Formula; Space group; System; Method; Remark; Charge transition level ε(0/-1) at the dislocation core, relative to the bulk VBM [eV]; +2/+1 charge-state transition energy in the bulk crystal, away from the dislocation, referenced to the bulk valence band edge [eV]; +1/0 charge-state transition energy in the bulk crystal, away from the dislocation, referenced to the bulk valence band edge [eV]
SiC; F-43m, #216; Mo_Si substitutional defect at a 90° Shockley partial with C core, Burgers vector 1/6⟨112⟩, line along ⟨110⟩, glide plane (111), core structure: glide set, with the double-period reconstruction, one defect per 12.3 Å of line; DFT-r2SCAN; not checked against measurements; 1.60; 0.38; 0.94